Simulation summary

G0W0@ωB97X-D3(BJ)//ωB97X-D3(BJ) run on gaseous In(OiPr)3, name: triisopropoxoindium (remark: not checked against measurements) finished: electron binding energy of occupied level 2, numbered downward from the highest with degenerate levels taken together = 10.0 eV, electron binding energy of occupied level 3, numbered downward from the highest with degenerate levels taken together = 10.2 eV, electron binding energy of occupied level 4, numbered downward from the highest with degenerate levels taken together = 10.9 eV, electron binding energy of occupied level 5, numbered downward from the highest with degenerate levels taken together = 12.5 eV, electron binding energy of occupied level 6, numbered downward from the highest with degenerate levels taken together = 12.7 eV, electron binding energy of occupied level 7, numbered downward from the highest with degenerate levels taken together = 13.0 eV
G0W0@ωB97X-D3(BJ)//ωB97X-D3(BJ) run on gaseous MgH(NEtMe), name: (ethylmethylamido)hydridomagnesium (remark: not checked against measurements) finished: electron binding energy of occupied level 2, numbered downward from the highest with degenerate levels taken together = 10.1 eV, electron binding energy of occupied level 3, numbered downward from the highest with degenerate levels taken together = 11.2 eV, electron binding energy of occupied level 4, numbered downward from the highest with degenerate levels taken together = 12.3 eV, electron binding energy of occupied level 5, numbered downward from the highest with degenerate levels taken together = 12.8 eV, electron binding energy of occupied level 6, numbered downward from the highest with degenerate levels taken together = 13.6 eV, electron binding energy of occupied level 7, numbered downward from the highest with degenerate levels taken together = 14.3 eV
G0W0@ωB97X-D3(BJ)//ωB97X-D3(BJ) run on gaseous AlOBr, name: bromooxoaluminium (remark: not checked against measurements) finished: electron binding energy of occupied level 2, numbered downward from the highest with degenerate levels taken together = 11.3 eV, electron binding energy of occupied level 3, numbered downward from the highest with degenerate levels taken together = 12.7 eV, electron binding energy of occupied level 4, numbered downward from the highest with degenerate levels taken together = 15.0 eV, electron binding energy of occupied level 5, numbered downward from the highest with degenerate levels taken together = 25.6 eV, electron binding energy of occupied level 6, numbered downward from the highest with degenerate levels taken together = 26.6 eV
G0W0@ωB97X-D3(BJ)//ωB97X-D3(BJ) run on gaseous Te(NEt2)(OH), name: (diethylamido)(hydroxo)tellurium (remark: not checked against measurements) finished: electron binding energy of occupied level 2, numbered downward from the highest with degenerate levels taken together = 8.9 eV, electron binding energy of occupied level 3, numbered downward from the highest with degenerate levels taken together = 10.7 eV, electron binding energy of occupied level 4, numbered downward from the highest with degenerate levels taken together = 12.2 eV, electron binding energy of occupied level 5, numbered downward from the highest with degenerate levels taken together = 12.2 eV, electron binding energy of occupied level 6, numbered downward from the highest with degenerate levels taken together = 12.6 eV, electron binding energy of occupied level 7, numbered downward from the highest with degenerate levels taken together = 12.8 eV
G0W0@ωB97X-D3(BJ)//ωB97X-D3(BJ) run on gaseous Te(SiMe3)2, name: bis(trimethylsilyl)tellurium (remark: not checked against measurements) finished: electron binding energy of occupied level 2, numbered downward from the highest with degenerate levels taken together = 9.1 eV, electron binding energy of occupied level 3, numbered downward from the highest with degenerate levels taken together = 9.6 eV, electron binding energy of occupied level 4, numbered downward from the highest with degenerate levels taken together = 11.1 eV, electron binding energy of occupied level 5, numbered downward from the highest with degenerate levels taken together = 11.2 eV, electron binding energy of occupied level 6, numbered downward from the highest with degenerate levels taken together = 13.6 eV, electron binding energy of occupied level 7, numbered downward from the highest with degenerate levels taken together = 13.9 eV
G0W0@ωB97X-D3(BJ)//ωB97X-D3(BJ) run on gaseous Zn(allyl)Cl, name: (allyl)chlorozinc (remark: not checked against measurements) finished: electron binding energy of occupied level 2, numbered downward from the highest with degenerate levels taken together = 11.4 eV, electron binding energy of occupied level 3, numbered downward from the highest with degenerate levels taken together = 11.9 eV, electron binding energy of occupied level 4, numbered downward from the highest with degenerate levels taken together = 12.8 eV, electron binding energy of occupied level 5, numbered downward from the highest with degenerate levels taken together = 13.1 eV, electron binding energy of occupied level 6, numbered downward from the highest with degenerate levels taken together = 13.7 eV, electron binding energy of occupied level 7, numbered downward from the highest with degenerate levels taken together = 14.8 eV
G0W0@ωB97X-D3(BJ)//ωB97X-D3(BJ) run on gaseous SnH3I, name: trihydridoiodotin (remark: not checked against measurements) finished: electron binding energy of occupied level 2, numbered downward from the highest with degenerate levels taken together = 11.4 eV, electron binding energy of occupied level 3, numbered downward from the highest with degenerate levels taken together = 12.5 eV, electron binding energy of occupied level 4, numbered downward from the highest with degenerate levels taken together = 17.3 eV, electron binding energy of occupied level 5, numbered downward from the highest with degenerate levels taken together = 21.1 eV
G0W0@ωB97X-D3(BJ)//ωB97X-D3(BJ) run on gaseous InMe2Cl, name: chlorodimethylindium (remark: not checked against measurements) finished: electron binding energy of occupied level 2, numbered downward from the highest with degenerate levels taken together = 10.8 eV, electron binding energy of occupied level 3, numbered downward from the highest with degenerate levels taken together = 11.0 eV, electron binding energy of occupied level 4, numbered downward from the highest with degenerate levels taken together = 13.8 eV, electron binding energy of occupied level 5, numbered downward from the highest with degenerate levels taken together = 14.4 eV, electron binding energy of occupied level 6, numbered downward from the highest with degenerate levels taken together = 22.1 eV, electron binding energy of occupied level 7, numbered downward from the highest with degenerate levels taken together = 22.1 eV
G0W0@ωB97X-D3(BJ)//ωB97X-D3(BJ) run on gaseous Te(SiMe3)Cl, name: chloro(trimethylsilyl)tellurium (remark: not checked against measurements) finished: electron binding energy of occupied level 2, numbered downward from the highest with degenerate levels taken together = 9.6 eV, electron binding energy of occupied level 3, numbered downward from the highest with degenerate levels taken together = 11.4 eV, electron binding energy of occupied level 4, numbered downward from the highest with degenerate levels taken together = 11.9 eV, electron binding energy of occupied level 5, numbered downward from the highest with degenerate levels taken together = 12.6 eV, electron binding energy of occupied level 6, numbered downward from the highest with degenerate levels taken together = 14.0 eV, electron binding energy of occupied level 7, numbered downward from the highest with degenerate levels taken together = 14.3 eV
G0W0@ωB97X-D3(BJ)//ωB97X-D3(BJ) run on gaseous GaH2(NEtMe), name: (ethylmethylamido)dihydridogallium (remark: not checked against measurements) finished: electron binding energy of occupied level 2, numbered downward from the highest with degenerate levels taken together = 11.1 eV, electron binding energy of occupied level 3, numbered downward from the highest with degenerate levels taken together = 11.2 eV, electron binding energy of occupied level 4, numbered downward from the highest with degenerate levels taken together = 12.5 eV, electron binding energy of occupied level 5, numbered downward from the highest with degenerate levels taken together = 13.0 eV, electron binding energy of occupied level 6, numbered downward from the highest with degenerate levels taken together = 13.8 eV, electron binding energy of occupied level 7, numbered downward from the highest with degenerate levels taken together = 14.8 eV
G0W0@ωB97X-D3(BJ)//ωB97X-D3(BJ) run on gaseous AlH(NMe2)2, name: bis(dimethylamido)hydridoaluminium (remark: not checked against measurements) finished: electron binding energy of occupied level 2, numbered downward from the highest with degenerate levels taken together = 8.9 eV, electron binding energy of occupied level 3, numbered downward from the highest with degenerate levels taken together = 11.4 eV, electron binding energy of occupied level 4, numbered downward from the highest with degenerate levels taken together = 11.6 eV, electron binding energy of occupied level 5, numbered downward from the highest with degenerate levels taken together = 12.9 eV, electron binding energy of occupied level 6, numbered downward from the highest with degenerate levels taken together = 13.0 eV, electron binding energy of occupied level 7, numbered downward from the highest with degenerate levels taken together = 13.3 eV
G0W0@ωB97X-D3(BJ)//ωB97X-D3(BJ) run on gaseous GaH3(thf), name: trihydrido(tetrahydrofuran)gallium (remark: not checked against measurements) finished: electron binding energy of occupied level 2, numbered downward from the highest with degenerate levels taken together = 11.4 eV, electron binding energy of occupied level 3, numbered downward from the highest with degenerate levels taken together = 12.8 eV, electron binding energy of occupied level 4, numbered downward from the highest with degenerate levels taken together = 12.8 eV, electron binding energy of occupied level 5, numbered downward from the highest with degenerate levels taken together = 13.3 eV, electron binding energy of occupied level 6, numbered downward from the highest with degenerate levels taken together = 14.7 eV, electron binding energy of occupied level 7, numbered downward from the highest with degenerate levels taken together = 15.0 eV
G0W0@ωB97X-D3(BJ)//ωB97X-D3(BJ) run on gaseous SnMe3(SiH3), name: trimethyl(silyl)tin (remark: not checked against measurements) finished: electron binding energy of occupied level 2, numbered downward from the highest with degenerate levels taken together = 10.2 eV, electron binding energy of occupied level 3, numbered downward from the highest with degenerate levels taken together = 12.4 eV, electron binding energy of occupied level 4, numbered downward from the highest with degenerate levels taken together = 13.8 eV, electron binding energy of occupied level 5, numbered downward from the highest with degenerate levels taken together = 14.2 eV, electron binding energy of occupied level 6, numbered downward from the highest with degenerate levels taken together = 14.9 eV, electron binding energy of occupied level 7, numbered downward from the highest with degenerate levels taken together = 17.8 eV
G0W0@ωB97X-D3(BJ)//ωB97X-D3(BJ) run on gaseous SbMe2(iPr), name: isopropyldimethylantimony (remark: not checked against measurements) finished: electron binding energy of occupied level 2, numbered downward from the highest with degenerate levels taken together = 9.8 eV, electron binding energy of occupied level 3, numbered downward from the highest with degenerate levels taken together = 10.5 eV, electron binding energy of occupied level 4, numbered downward from the highest with degenerate levels taken together = 12.2 eV, electron binding energy of occupied level 5, numbered downward from the highest with degenerate levels taken together = 13.7 eV, electron binding energy of occupied level 6, numbered downward from the highest with degenerate levels taken together = 14.0 eV, electron binding energy of occupied level 7, numbered downward from the highest with degenerate levels taken together = 14.3 eV
G0W0@ωB97X-D3(BJ)//ωB97X-D3(BJ) run on gaseous SnHI3, name: hydridotriiodotin (remark: not checked against measurements) finished: electron binding energy of occupied level 2, numbered downward from the highest with degenerate levels taken together = 10.3 eV, electron binding energy of occupied level 3, numbered downward from the highest with degenerate levels taken together = 11.9 eV, electron binding energy of occupied level 4, numbered downward from the highest with degenerate levels taken together = 12.7 eV, electron binding energy of occupied level 5, numbered downward from the highest with degenerate levels taken together = 16.5 eV, electron binding energy of occupied level 6, numbered downward from the highest with degenerate levels taken together = 21.3 eV, electron binding energy of occupied level 7, numbered downward from the highest with degenerate levels taken together = 22.1 eV
G0W0@ωB97X-D3(BJ)//ωB97X-D3(BJ) run on gaseous SrCp2, name: bis(cyclopentadienyl)strontium (remark: not checked against measurements) finished: electron binding energy of occupied level 2, numbered downward from the highest with degenerate levels taken together = 8.5 eV, electron binding energy of occupied level 3, numbered downward from the highest with degenerate levels taken together = 12.3 eV, electron binding energy of occupied level 4, numbered downward from the highest with degenerate levels taken together = 12.7 eV, electron binding energy of occupied level 5, numbered downward from the highest with degenerate levels taken together = 12.8 eV, electron binding energy of occupied level 6, numbered downward from the highest with degenerate levels taken together = 13.3 eV, electron binding energy of occupied level 7, numbered downward from the highest with degenerate levels taken together = 17.0 eV